First-principles data

HSE gives Cu5Ag (space group P-62m, hexagonal) (same cell size and shape as AgZn5) a theoretical energy band gap of 0.00 eV.

PET-OMat-S (machine-learned potential) gives CuLaGe2 (space group R-3m, rhombohedral) a volume of 20.6 Å³ per atom.

GGA-PBEsol gives AuIrFe2 (space group C2/m, monoclinic) a magnetic moment of 1.57 μ_B/atom.

HSE gives RhScTe (space group F-43m, cubic) (biaxially strained by +2.25% in the (001) plane) a volume of 20.9 Å³ per atom.